Within PET-OMat-S (machine-learned potential), Pd3CoGe2Si2 in P4mm, tetragonal is found to have a formation enthalpy of -0.38 eV/atom.
Within DFT (PBEsol), Mo4AuGeC2 in P-6m2 is found to have a formation enthalpy of -0.09 eV/atom.
Within r2SCAN meta-GGA, BiCdCsBr6 in P312, trigonal is found to have a formation enthalpy of -1.32 eV/atom.
RhTaBaO6 in P312, trigonal was studied in SCAN+rVV10, where its formation enthalpy equals -2.30 eV/atom.
HgAg3Ti4Zr4 in I4mm, tetragonal was studied in SevenNet-l3i5 (machine-learned potential), where its formation enthalpy equals -0.11 eV/atom.
Hg2Mg2S3Te in Pmmm, orthorhombic was studied in HSE06 hybrid DFT (remark: doubtful: it includes the strain energy of another functional's geometry), where its formation enthalpy equals -0.63 eV/atom.
Ca2SiTe4 in Imma (Imma order with 46% unlike pairs) was studied in r2SCAN meta-GGA (remark: doubtful: it includes the strain energy of another functional's geometry), where its formation enthalpy equals -0.75 eV/atom.
Zn2RaP2 in P-3m1, trigonal was studied in HSE06 hybrid DFT (remark: doubtful: it includes the strain energy of another functional's geometry), where its formation enthalpy equals -0.67 eV/atom.